hexagonal La2O3 in P-3m1, Cr on La's site, net spin 5 μB at charge -2 and 4 μB at charge -3 / HISS (remark: one charge is never the lowest (negative U); the spin is unsure; it has rearranged away from the named sites; this method missed its lab check) / transition level above valence band (-2/-3) 5.46 eV / transition level below conduction band (-2/-3) 0.43 eV
ZrO2 in space group Pca2₁ (No. 29), clamped to the polar phase's (011) plane at +3% biaxial strain, in its own lowest orientation / PBEsol (remark: not checked against measurements) / energy relative to the polar Pca21 film 0.0 meV per formula unit
O-deficient site (V_O) with added S close to the a-Al2O3/a-InGaZn4O7 interface, 0.2 Å into the amorphous Al2O3 from interface 1 / HISS (remark: one site in one model; a metastable level in HSE06; the passivant doesn't stay bonded at the defect; includes a wider rearrangement of the stack; the same calculation in HSE06 missed its lab check) / transition level above valence band of amorphous InGaZn4O7 (+6/+4) 2.20 eV
HfZrO4 in Cmmm, Zr-site Ce (CeZr) / DD-RSH-CAM (remark: less sure for a partly filled d or f shell; not checked against measurements) / transition level above valence band (0/-1) 4.20 eV / transition level below conduction band (0/-1) 2.32 eV
bixbyite In2O3, pair made of O-site N and an In-site vacancy (NO–VIn), charge 0, spin 1, on the In site with 6 O at a mean 2.19 Å, about C1 symmetry, nucleus: In with 6 O at 2.12 to 2.22 Å, 4.91 Å from the atom with the most spin / PBEsol on HSE06 geometries (remark: the isotropic part lacks core polarization) / isotropic ¹¹⁵In hyperfine coupling a 17.1 MHz / axial ¹¹⁵In hyperfine coupling b (A∥ = a + 2b) 0.75 MHz
α-Al2O3 in R-3c, Ga on Al's site next to La on Al's site, charge -1, spin 1/2, about C1 symmetry, nucleus: Ga with 5 O at 1.98 to 2.26 Å, part of the defect and with the most spin / PBEsol on HSE06 geometries (remark: this charge is never the stable one) / quadrupole coupling eQVzz/h of ⁶⁹Ga -18.4 MHz / net spin on the atom (in its Voronoi cell) 0.390 electrons
a-In–Ga–Zn–O with cation ratio In:Ga:Zn = 5:1:3, O atom (bonded to 2 In and 1 Ga; 3.74 Å from the defect) at interstitial H (charge +1; as a hydroxyl; nearest metals Ga at 2.3 Å, In at 2.5 Å, Ga at 2.8 Å, In at 2.9 Å and Zn at 3.0 Å) / r²SCAN (remark: not checked against measurements; a learned potential made the glass; includes a lasting rearrangement of the glass; without the cell's charged background, about 0.2 eV higher per unit of positive charge; with the core hole its sign may differ) / initial-state O 1s binding-energy shift (relative to its element's mean in the defect-free film) 0.03 eV / initial-state O 1s binding-energy shift (relative to the same atom without the defect) 0.27 eV
non-crystalline In-Zn oxide of metal composition In:Zn = 1:2, Zn atom (bonded to 4 O at 1.97 to 2.00 Å), defect-free, quenched sample 5 / r²SCAN (remark: such values missed their lab check; a learned potential made the glass) / quadrupole coupling C_Q of ⁶⁷Zn 16.7 MHz / field-gradient asymmetry η 0.84
Si2CN4 in Aea2, Bi on Si's site, with chemical potentials relative to the elements of 0 eV for Bi and -2.98 eV for Si / r2SCAN with HSE06 band edges (remark: the host itself is unstable; the chemical potentials are unsure; not converged with the cell's size; not checked against measurements) / formation energy with Fermi level at valence band top (charge +1) 2.89 eV / formation energy with Fermi level at valence band top (charge -1) 4.93 eV / formation energy with Fermi level at valence band top (charge -2) 10.05 eV / formation energy with Fermi level in mid gap 2.05 eV
gas-phase dissociative electron attachment e⁻ + CoH(iPr-amd) → Co(iPr-amd) + H⁻, iPr-amd: N,N'-diisopropylacetamidinato / r2SCAN-D4//ωB97X-D3(BJ) (remark: not checked against measurements) / thermochemical threshold energy at 0 K 2.35 eV
WC in P-6m2, Fe migration by the vacancy mechanism, on W's site, paired with a vacancy of W, rich limits set by the pure elements or spontaneous vacancies, ignoring other compounds / RPBE on r2SCAN geometries (remark: the same calculation in r2SCAN missed its lab check; diffusion in real samples may be far faster) / activation energy of diffusion with equilibrium vacancies (W-rich) 9.44 eV / activation energy of diffusion with equilibrium vacancies (C-rich) 9.03 eV
SiClF3* → SiF3* + Cl* on F-precovered, Si-terminated tetragonal WSi2(112) (9.6 F/nm²), 1.24 nm² cell / r2SCAN+rVV10//rev-vdW-DF2 (remark: the same calculation in rev-vdW-DF2 missed its lab check on clean surfaces' barriers; the surface itself rearranges; the barrier may be too high, as the path starts above the reactants' lowest state; the layer rearranges into a higher form than its reference, and a lower one may exist; may include a further rebuilding of the surface) / activation barrier from the adsorbed reactant 2.30 eV
monoclinic HfO2, pair made of Hf-site Al and Cu in an interstitial position (Al_Hf–Cu_i), in its lowest form at each charge / DD-r2SCAN (remark: not checked against measurements) / lowest principal value of the elastic dipole (positive if it expands the crystal) (charge +2, Fermi level at the valence band top) -6.8 eV / middle principal value of the elastic dipole (positive if it expands the crystal) (charge +2, Fermi level at the valence band top) 1.7 eV / highest principal value of the elastic dipole (positive if it expands the crystal) (charge +2, Fermi level at the valence band top) 5.3 eV
bare Al(111) substrate, ordered monolayer of the thiol C11H25NS (R-SH → RS* + ½ H2, R = 11-aminoundecyl), 3.63 molecules per nm², 1 per cell / r2SCAN+rVV10 on rev-vdW-DF2 geometries (remark: not checked against measurements; a thicker slab binds a little more weakly) / reaction energy per molecule (from the uncoated surface and the gas, negative if favourable) -2.17 eV
clean GaAs (110), reaction Si2H6(g) → SiH3* + SiH3* (dissociative adsorption; SiH3 goes to the Ga atom and SiH3 to the As atom) at two top atoms that face each other across a trough (bare Ga and bare As), 1.35 nm² cell / r2SCAN+rVV10 / Si-Ga distance at the transition state (a bond that the reaction forms) 2.67 Å / Si-As distance at the transition state (a bond that the reaction forms) 2.38 Å / Si-Si distance at the transition state (a bond that the reaction breaks) 2.77 Å / lower bound on the transition state's imaginary frequency 145 cm-1
CuCl2(001), reaction Cu(NMe2)* + Cl* → Cu vacancy + CuCl(NMe2)(g) at a top Cu atom (originally bonded to 4 Cl), 1.67 nm² cell / HSE06-D3(BJ)//r2SCAN+rVV10 (remark: not checked against measurements; a lower magnetic state may exist; its electronic state is in doubt) / desorption energy of the etch product 2.80 eV